DFT results

compound; case; functional; remark; energy of reaction with all species adsorbed separately [eV]
reaction Al(N(CH3)2)2(Me-amd)* → Al(N(CH3)2)(Me-amd)* + N(CH3)2* on Al-terminated Ni2Al3(10-11); Me-amd: N,N'-dimethylacetamidinate; r2SCAN+rVV10//rev-vdW-DF2; this method puts whole depositions too far uphill; -0.30
reaction Si2H6* → 2 SiH3* on Si-terminated IrSi(011) (axes b < a < c) precovered with 5.1 F per nm²; A = 1.57 nm²; r2SCAN+rVV10//rev-vdW-DF2; "not checked against measurements; an adsorbed state may be short-lived; it may split as it lands"; -2.94
SiH₂F* scission to SiH₂* + F* on Si-terminated ZrSi₂ (021) (axis convention c < a < b); -; rev-vdW-DF2; not checked against measurements; -0.16
scission of surface-bound Ir(CH₂CH)(C₂H₄) into surface-bound Ir(CH₂CH) and C₂H₄ on Ir(100); -; optB88-vdW//rev-vdW-DF2; this method puts whole depositions too far uphill; 0.26
surface step H₂* → 2 H* over Si-terminated TaSi₂(101̄2) carrying 11.8 Si per nm²; A = 1.53 nm²; optB88-vdW//rev-vdW-DF2; not checked against measurements; -1.11
reaction Hf(Cp)* + H* → Hf* + CpH* on Hf/N-terminated HfN(100); -; RPBE//rev-vdW-DF2; this method puts whole depositions too far uphill; 2.34
the reaction Ta((CH3)3CN)(N(CH3)2)2(NH)* → Ta((CH3)3CN)(N(CH3)2)(NH)* + N(CH3)2* on N-terminated ε-TaN(10-11); -; rev-vdW-DF2; this method puts whole depositions too far uphill; -1.30
surface reaction cyclo[C(CH₂)CHCHCHCH]* -> cyclo[C(CH₂)CCHCHCH]* + H* on the (110) face of D0₂₃ ZrAl₃, Al-terminated; -; rev-vdW-DF2; not checked against measurements; 0.35
loss of one O atom from adsorbed HCOOH to the Ru(0001) surface, leaving CHOH* and O*, at an oxygen precoverage of 5.9 atoms per nm²; A = 1.02 nm²; optB88-vdW//rev-vdW-DF2; not checked against measurements; 0.35
decomposition of surface-bound CH₄ to surface-bound CH₃ and H on Si-terminated NiSi₂(111) bearing a CH₃ precoverage of 5.2 per nm²; A = 1.15 nm²; RPBE//rev-vdW-DF2; not checked against measurements; 0.35
the reaction cyclo[C(CH2CH3)(SiI3)CHCHCHCH]* → cyclo[C(CH2CH3)(SiI2)CHCHCHCH]* + I* on Ni/Si-terminated NiSi(010) (axes b < a < c); -; r2SCAN+rVV10//rev-vdW-DF2; not checked against measurements; -2.17
SiH₂I₂* → SiHI₂* + H* on Si-precovered Co/Si-terminated CoSi(100) (13.7 Si/nm²); A = 1.17 nm²; r2SCAN+rVV10//rev-vdW-DF2; "not checked against measurements; the slab's lower magnetic state isn't used"; -1.08